Simulation summary

1. amorphous InGaZnO4 with 6.9 OH per nm², band of the bend of OH bonded to Ga and In (the higher in wavenumber of 2 such; one mode per cell) at the reacting site before the step O-GaMe2* + H2O → O-GaMe(OH)* + CH4 (earlier: GaMe3 binds at O-H and loses Me as CH4), 1.2 nm² cell: rev-vdW-DF2 (remark: not checked against measurements; one small patch, and a learned potential made the glass) integrated IR absorption intensity per cell, polarised along the surface normal 7.8 km/mol
2. monoclinic HfO2, lanthanum dopant on a hafnium site adjacent to the lithium interstitial, lowest-energy configuration for each charge state: r2SCAN meta-GGA (remark: one charge would lose its carrier to a band; not checked against measurements) E(2+/+) - E_VBM -0.36 eV, pressure coefficient of ε(+2/+1) − E_V 33 meV/GPa, pressure coefficient of the depth of the (+2/+1) charge transition level below the conduction band edge -28 meV/GPa
3. SiH3CH3* splitting into CH3* and SiH3* on the (111) facet of C54-TiSi2, Si-terminated, with 10.3 Cl per nm² preadsorbed, 1.36 nm² surface supercell: optB88-vdW//rev-vdW-DF2 (remark: the same calculation in rev-vdW-DF2 missed its lab check on clean surfaces' barriers; the surface itself rearranges; the layer rearranges into a lower form than its reference; the layer has a lower arrangement that the search missed; the barrier may be too high, as the path starts above the reactants' lowest state; counts from the reactant's rearranged layer; the top may be too high, as its layer is in a higher form than the reactant's; may include a further rebuilding of the surface) reaction barrier measured from the adsorbed reactant 3.07 eV
4. non-crystalline In–Ga–Zn oxide with [In]:[Ga]:[Zn] = 3:1:1, O atom (bonded to 1 In and 2 Ga; 2.93 Å from the defect) at interstitial H (charge -1; as a hydroxyl; nearest metals In at 2.7 Å, In at 2.7 Å, In at 2.7 Å, In at 2.8 Å and Ga at 3.1 Å): HSE06 on r2SCAN geometries (remark: such values missed their lab check; a learned potential made the glass; metals trap two of the electrons, and in HSE06 such forms are almost never as stable as charge +1; includes a lasting rearrangement of the glass) C_Q(¹⁷O) 5.26 MHz
5. P21/c Hf0.5Zr0.5O2 with C substituting on 3.12% of anion sites, charge-balanced by O vacancies at 3.12% site concentration, σ = 0, single SQS configuration, Hf16Zr16C2O60: DFT-LDA mean strain-clamped static permittivity, electronic plus ionic 18.4, smallest eigenvalue of the static ε_r tensor at zero strain change 16.0, middle principal static relative permittivity at fixed strain 19.3, largest principal static dielectric constant at fixed strain 20.0
6. the aqueous cleavage of the Si-N bond of SiF3-NHCH3 (a cluster model of SiCN) by HF with H3O⁺, 3 further explicit waters, etchant at 1 mol/L, its parts already together, associative path: LC-ωPBE-D3(BJ)/SMD//B3LYP-D4 (remark: this method missed its lab check; no saddle was found, so a constrained structure stands in for it; in ωB97M-V/SMD it lies below a neighboring minimum, so is no barrier from that side) Gibbs free energy of the first transition state (Si-O bond formation) relative to the separated reactants at 25 °C 35.9 kJ mol⁻¹
7. a vacancy of O at the 180° domain wall on (010) in polar orthorhombic (Pca21) Hf0.5Zr0.5O2, with the tetragonal pattern kept and the polar layers in register, cations ordered in planes that alternate along c, at -1% biaxial strain across the polar axis, charge 0, defect at (0.25, 0.75, 0.25) of the non-polar parent's cell, 3-fold O site, one defect per 53 Å² of wall, wall moving with oxygen staying in its cation tetrahedron: LDA on r2SCAN+rVV10 geometries (remark: not checked against measurements; the wall slides freely from some places) overall energy barrier for the domain wall to pass the defect, easier direction 0.214 eV, highest overall energy barrier for domain-wall motion past the defect in the harder direction 0.217 eV
8. unsupported (101) slab of rutile SnO2 (space group P42/mnm) containing 2 cation layers, uncovered surfaces: LDA on r2SCAN+rVV10 geometries (remark: not checked against measurements) surface energy σ (mean of both faces) 1.68 J m-2, relative energy with respect to the bulk rutile phase (P42/mnm) 1429.0 meV per cation, absolute electrostatic potential energy difference between the vacuum regions on either side of the slab 0.00 eV
9. gas-phase electron–HfF4(CO) collision process yielding the HfF3(CO)⁺ fragment ion, a neutral F atom and 2 free electrons: CCSD(T)//ωB97X-D3(BJ) (remark: not checked against measurements) E_th (thermochemical, 0 K) 13.82 eV
10. zinc-blende AlAs, carbon dopant on an arsenic site adjacent to an oxygen dopant on an arsenic site, charge 0, Cs symmetry, local vibrational mode: the highest of 12 found about its light atoms, mainly a stretch of Al-C: r2SCAN meta-GGA (remark: further local modes may be missing) harmonic isotope shift ν(¹³C) − ν(¹²C) for substitution of the defect C atom -21.7 cm⁻¹
11. hydroxylated monoclinic ZrO2(-111), with 4.5 bridging OH per nm², surface Zr atom (bonded to 6 O, and to N of the adsorbate; 1.5 Å below the adsorbate-free surface's top heavy atom) beside the adsorbed product of the step O-Zr(C5H5)(NMe2)2* → O-ZrH(C5H5)(NMe2)* + MeN=CH2 (earlier: ZrCp(NMe2)3 binds at O-H and loses NMe2 as HNMe2), coverage 0.75 per nm²: PBEsol ΔSCF on r2SCAN+rVV10 geometries (remark: its lab check passed, but had no case like this; the product may have lower forms; less sure for a transition metal in a compound) binding energy offset of the zirconium 3d5/2 photoemission peak from the substrate's own peak -0.07 eV
12. hydrolytic Si–N scission by the acid H3O⁺(aq) in a Si(NH2)2(OH)-NHSiH3 cluster representing silicon nitride, microsolvated with 1 extra explicit H₂O, c(etchant) = 1 mol L⁻¹, associative mechanism, an alternative to the lowest path found: PBE0-D3(BJ)/SMD//B3LYP-D4 (remark: this method missed its lab check; with so few waters the barrier may be far off; ωB97M-V's Si-N barriers are far below those from measured etch rates) Gibbs free energy of activation ΔG‡ at 25 °C for the greatest climb from the reactants or any previously reached minimum 92.3 kJ mol⁻¹
13. non-crystalline In–Ga–Zn oxide with [In]:[Ga]:[Zn] = 2:1:1, Ga atom (bonded to 4 O; 3.64 Å from the defect) at interstitial H (charge +1; as a hydroxyl; nearest metals Ga at 2.3 Å, In at 2.6 Å, In at 2.8 Å, Ga at 3.1 Å and In at 3.2 Å): LAK on r2SCAN geometries (remark: such values missed their lab check; a learned potential made the glass; includes a lasting rearrangement of the glass) ⁷¹Ga QCC (C_Q) 15.6 MHz
14. the product complex of the gas-phase protolysis Nb((CH3)3CN)(N(CH3)2)3 + CH3OH → Nb((CH3)3CN)(N(CH3)2)2(CH3O) + HN(CH3)2, singlet: ωB97X-D3(BJ) H–N distance (bond formed in the reaction) 1.02 Å, hydrogen-nitrogen bond order from Mayer analysis for the bond that the reaction forms 0.94
15. corundum (Al2O3), palladium dopant on an aluminum site, charge -1, spin 1, about C3 symmetry, nucleus: Al with 6 O at 1.81 to 1.99 Å, 3.56 Å from the atom with the most spin, mean of 3 alike: HSE06 hybrid DFT (remark: the isotropic part lacks core polarization) smallest-magnitude principal value of the ²⁷Al hyperfine tensor 0.44 MHz, aluminum-27 A-tensor principal value ranked second by magnitude 0.84 MHz, largest-magnitude principal value of the ²⁷Al hyperfine tensor 2.12 MHz
16. MgO (space group Fm-3m), Ga on Mg's site next to a vacancy of O, charge 0, spin 1/2, about C4v symmetry, nucleus: Mg with 5 O at 2.06 to 2.11 Å, 2.86 Å from the atom with the most spin, mean of 4 alike: PBEsol on HSE06 geometries ²⁵Mg NQCC 3.85 MHz, Voronoi spin population of the atom 0.051 electrons
17. fluorinated β-Ga2O3(010), with 11.6 F per nm², ligand transfer F* + CH3OH → OCH3* + HF, which hands OCH3 to a top Ga atom (originally bonded to 3 F and 2 O), 1.37 nm² cell: ωB97M-V//r2SCAN+rVV10 (remark: not checked against measurements; the surface is metastable, as it has a lower form) pre-reaction adsorption energy, negative for a bound state -1.76 eV, reaction energy ΔE = E(separated products) − E(separated reactants) -0.21 eV, reaction energy from the separated reactants to the adsorbed products, before desorption -1.35 eV, desorption energy of the volatile product 1.14 eV
18. GaAl3P4 (space group P-43m), Au on Ga's site, an ordered alloy: r2SCAN meta-GGA Au–P nearest-neighbour bond length for charge -1 2.44 Å, Au off-site displacement, q = -1 0.01 Å, Au–P nearest-neighbour bond length for charge -2 2.44 Å, Au off-site displacement, q = -2 0.01 Å
19. oxidation of the Si-Si bond in the SiH3-SiH3 cluster (a model for silicon) by the HO2⁻ anion in aqueous medium, microsolvated with 1 extra H2O, 1 mol·L⁻¹ etchant, oxidation in several steps: ωB97M-V/SMD//B3LYP-D4 (remark: this method missed its lab check; with so few waters the barrier may be far off) Gibbs free energy of activation ΔG‡ at 25 °C for the greatest climb from the reactants or any previously reached minimum 37.7 kJ mol⁻¹, lg(k/s⁻¹) per bond from Eyring theory at 25 °C and c(etchant) = 1 mol/L 6.2, per-bond log_10(k_TST/L mol⁻¹ s⁻¹) at 25 °C in the dilute limit 6.2
20. ordered Hf0.5Zr0.5O2 (space group Pc), scandium dopant on a hafnium site adjacent to a missing oxygen atom, at an O site coordinated by 2 Hf and 1 Zr (mean distance 2.11 Å), magnetic moment 0 μB in charge state +1 and 1 μB in charge state 0: r2SCAN meta-GGA (remark: from an extrapolated curve; such barriers missed their lab check, and real ones can be far lower) classical electron capture barrier at charge +1 from the configuration coordinate diagram 0.02 eV
21. clean GaSb(110), reaction H2Se(g) → SeH* + H* (dissociative adsorption; SeH goes to the Ga atom and H to the Sb atom) at two bonded surface atoms (bare Ga and bare Sb), 1.58 nm² cell: r2SCAN+rVV10 (remark: this method missed its lab check on barriers) barrier height referenced to the adsorbed state 0.84 eV, ΔE_TS with reactants at infinite separation as reference 0.02 eV, E_a,rev 0.98 eV
22. F-covered ZrN(100) at a coverage of 1.2 F atoms/nm², starting from the clean surface, surface unit cell of 0.84 nm²: rev-vdW-DF2//r2SCAN+rVV10 work function (WF) 3.39 eV, ΔΦ relative to the unmodified surface 0.67 eV
23. Cu(111) (clean surface), N atom (bonded to H, C and Si, and to Cu of the surface) of intact adsorbed SiH2(NHtBu)2, surface concentration Γ = 0.67 nm⁻²: RPBE ΔSCF on r2SCAN+rVV10 geometries (remark: not checked against measurements) core-level N 1s binding-energy shift (relative to N bonded to H, C and Si in gaseous SiH2(NHtBu)2, after adding the adsorbate-free surface's work function) -0.30 eV
24. GeSe glass, reaction Ge-Se + CH3OH → Ge-OCH3 + H-Se of one molecule with one Ge-Se bond, at one 2.42 Å bond picked as typical, with the attacked Ge bonded to 3 Se and 1 Ge, and the leaving Se to 2 Ge at an angle of 93° to the bond, at the transition state: r2SCAN+rVV10 (remark: a learned potential made the glass; leaves out any barrier to the bond's final parting; a higher saddle may lie on the way) imag. freq. (rest of host fixed) 577 cm⁻¹, distance between the attacked Ge and the leaving Se 2.58 Å, d(Ge–O) between the attacked atom and the O from the molecule 1.96 Å, distance between the O of the molecule and the transferred H 1.54 Å, distance d(Se–H) between the leaving and transferred atoms 1.57 Å
25. one palladium atom adsorbed on a 1T-phase PtSe2 monolayer: HSE06//r2SCAN+rVV10 (remark: the same calculation in r2SCAN+rVV10 missed its lab check on barriers) activation energy for adatom hopping along the easiest direction 0.141 eV
26. polar orthorhombic (Pca21) HfO2 with Ca on 3.12% of the cation sites and Ta on 6.25% of the cation sites, stress-free, one quasi-random Hf29Ta2CaO64 cell, uniform polarization reversal with oxygen crossing the cation planes, through Pbcm: HSE06 on r2SCAN+rVV10 geometries (remark: not checked against measurements) ferroelectric switching barrier 193.1 meV per formula unit
27. Si2N2O (space group Cmc2_1), nitrogen-on-oxygen antisite adjacent to an oxygen-on-nitrogen antisite, charge -1, spin 1/2, about C1 symmetry, nucleus: N with 3 Si at 1.72 to 1.75 Å, 1.75 Å from the atom with the most spin, the lower in isotropic coupling's size of 2 such: PBEsol on HSE06 geometries (remark: this charge is never the stable one) ¹⁴N isotropic hyperfine coupling constant 24.6 MHz, nitrogen-14 anisotropic hyperfine parameter (A∥ − a)/2 2.69 MHz, ¹⁴N quadrupole coupling constant e²qQ/h -2.00 MHz, Voronoi spin population of the atom 0.060 electrons
28. amorphous indium zinc oxide with an atomic In:Zn ratio of 1:3, In atom (bonded to 5 O; to 6 O without the defect; 3.61 Å from the defect) at an O vacancy with one H 3.5 Å away (charge -1; as H on metal; the missing O was bonded to 1 In and 3 Zn; the metals nearest to the vacant site are Zn at 1.5 Å, Zn at 2.0 Å, Zn at 2.1 Å, In at 2.1 Å and In at 3.5 Å): r2SCAN meta-GGA (remark: not checked against measurements; a learned potential made the glass; it may ionize in a larger cell; metals trap two of the electrons, and in HSE06 such forms are almost never as stable as charge +1; without the cell's charged background, about 0.2 eV higher per unit of positive charge; with the core hole its sign may differ) In 1s BE shift (initial state only) vs. mean In BE of the defect-free film -0.29 eV, ΔE_B(In 1s, initial state) with respect to the same site in the defect-free cell 0.10 eV
29. hydrogen interstitial defect in amorphous In-Ga-Zn oxide of metal composition In:Ga:Zn = 4:1:1, 174-atom supercell, sample 3: HSE06 + transition-state theory with r2SCAN prefactors (remark: a learned potential made the glass; the activation energy is too high, to judge by measurements) defect diffusivity at 100 °C in charge state +1, as log10(D in cm²/s) -17.4, defect diffusivity at 200 °C in charge state +1, as log10(D in cm²/s) -14.3, defect diffusivity at 300 °C in charge state +1, as log10(D in cm²/s) -12.2, defect diffusivity at 400 °C in charge state +1, as log10(D in cm²/s) -10.7
30. non-crystalline In–Ga–Zn oxide with [In]:[Ga]:[Zn] = 3:2:1, O atom (bonded to 2 In and 1 Ga; 2.97 Å from the defect) at an O vacancy holding one H (charge -1; as H on metal; the missing O was bonded to 1 In, 1 Ga and 2 Zn; nearest metals Ga at 1.8 Å, Zn at 2.1 Å, In at 2.4 Å, Zn at 2.7 Å and Ga at 3.2 Å): r2SCAN meta-GGA (remark: not checked against measurements; a learned potential made the glass; it may ionize in a larger cell; metals trap two of the electrons, and in HSE06 such forms are almost never as stable as charge +1; without the cell's charged background, about 0.2 eV higher per unit of positive charge; with the core hole its sign may differ) O 1s BE shift (initial state only) vs. mean O BE of the defect-free film -0.10 eV, ΔE_B(O 1s, initial state) with respect to the same site in the defect-free cell -0.18 eV
31. isolated In adatom on Ni(111): r2SCAN+rVV10 (remark: this method missed its lab check on barriers) activation energy for adatom hopping along the easiest direction 0.048 eV
32. non-crystalline In–Ga–Zn oxide with [In]:[Ga]:[Zn] = 1:3:6, O atom (bonded to 2 In and 1 Zn at 1.95 to 2.13 Å), melt-quench model no. 7, without defects: r2SCAN meta-GGA (remark: such values missed their lab check; a learned potential made the glass) C_Q(¹⁷O) 2.49 MHz, η (EFG) 0.32